Calculated properties

According to GGA-PBE, the (010) surface of 1T'-TaTe2 (C2/m) (3.6 Å film) (remark: doubtful: it includes the strain energy of another functional's geometry) has a surface energy γ of 0.38 J m⁻².
At the WC level, a neutral Ge monovacancy (VGe) in GeC2Si5 (Amm2, #38) (32-atom supercell, referenced to the pure elements) (remark: doubtful: it includes the strain energy of another functional's geometry) shows a defect formation enthalpy ΔHf of -0.52 eV.
At the r²SCAN level, a Sn substitutional on Sb (SnSb) in a sheet of MnSb2F12 (25% Sn doping) (remark: doubtful) shows an ionisation energy of 9.10 eV.
At the GGA-PBEsol level, Sc2Ta2Al3GaSi4 (C2, #5) shows a DOS within ~0.4 eV of EF of 0.654 states/eV per atom.